Computed values

With r²SCAN, we obtain for HfTi2Zn3 (P4/mmm, No. 123) a sizes of spin moments (with spin-orbit coupling, Ti) of 0.28 μB.
Calculations on BaAg2InGa (Imm2, No. 44) with r²SCAN yield a reflectance (450 nm) of 59 %, a reflectance (550 nm) of 64 %, a reflectance (633 nm) of 62 % and a reflectance (650 nm) of 64 %.
With r2SCAN + SOC, we obtain for Ru2ZrGe (Fm-3m, No. 225) a valence split off energy of 0.085 eV, a valence spin splitting of 0.00 meV, a valence spin splitting coefficient α of 0.00 eV Å, a conduction spin splitting of 0.00 meV and a conduction spin splitting coefficient α of 0.00 eV Å.
Calculations on Tl2PbHgCl4 (C2/m, No. 12) with r2SCAN+rVV10 yield a hole mass (along b) of 0.38 m_e, a hole mass (at 6° from a) of 0.50 m_e and a hole mass (at 6° from the normal to the ab plane) of 1.2 m_e.
Calculations on Rb2YbTe2 (Ibam, No. 72) with r2SCAN+rVV10 yield a band centre from the valence band top (filled shells, Te 5s) of -11.50 eV, an electrons per atom (filled shells, Te 5p) of 4.9 and a band centre from the valence band top (filled shells, Te 5p) of -3.07 eV.
Calculations on SrCa2SnTe4 (P2/m, No. 10) with r2SCAN+rVV10 yield a formation energy of -1.51 eV/atom.
Calculations on Ca2Au5Ga4 (Fmmm, No. 69) with r²SCAN yield a field gradient Vzz (Ca) of 1.28 ×10²¹ V/m², a field gradient's asymmetry (Ca) of 0.25, a quadrupole coupling size (Ca) of 1.27 MHz, a highest NQR line (Ca) of 0.270 MHz, a field gradient Vzz (Ga) of -7.11 ×10²¹ V/m² and a field gradient's asymmetry (Ga) of 0.78.
Calculations on TlZnVF6 (Imma, No. 74) with r2SCAN+U yield a volume of 15.4 Å³/atom.
Calculations on Ta2Ru3Pt3 (Pmmm) with r²SCAN yield a resistivity times mean free path along worst axis of 21.6 ×10⁻¹⁶ Ω m².
Calculations on Rb4U3PuO12 (I4/mmm, No. 139) with r2SCAN+U yield a formation energy of -3.08 eV/atom.
With r2SCAN shifted to the HSE06 gap, we obtain for pseudobrookite-type magnesium dititanate an onset of direct absorption at 1 per μm of 4.62 eV, a computed onset above band gap of 0.14 eV, an onset of direct absorption at 10 per μm of 4.96 eV, a direct absorption at 589 nm of 0.00 per μm and an efficiency of an ideal solar cell 0.5 μm thick by direct absorption of 0.0 %.
With r²SCAN, we obtain for Gd3AmZr4O14 (R-3m, No. 166) a formation energy of -3.69 eV/atom.
With r²SCAN, we obtain for Ca2Zn4Ga3Si (P-4m2) an electrons per atom (filled shells, Zn 3d) of 9.9, a band centre from the Fermi level (filled shells, Zn 3d) of -7.58 eV, an electrons per atom (filled shells, Ga 4s) of 1.5, a band centre from the Fermi level (filled shells, Ga 4s) of -6.44 eV, an electrons per atom (filled shells, Ga 4p) of 3.2 and a band centre from the Fermi level (filled shells, Ga 4p) of -2.63 eV.
With r²SCAN, we obtain for VCr2Mn (I4/mmm, No. 139) a net magnetic moment of 0.03 μB/atom.
Calculations on Hf2FeNi9 (P4/mmm, No. 123) with r²SCAN yield a states at the Fermi level of 0.31 per eV per atom.
Calculations on Sc10C3Sb4 (I4/mmm, No. 139) with r²SCAN yield a permittivity at 633 nm (ε1) of 4.0 and a permittivity at 633 nm (ε2) of 6.8.